Calculated properties

Calculations on YGaN2 (space group P-4m2, tetragonal) with GGA-PBEsol yield a hole mass (harmonic mean over directions) of 1.454 m_e.

Calculations on Hf2S3Se (space group P3m1) (-1.5% biaxial strain in the (0001) plane) with PBE+D3(BJ) (remark: doubtful: the gap is so narrow that the bands may be inverted) yield a hole mass (harmonic mean over directions) of 0.286 m_e.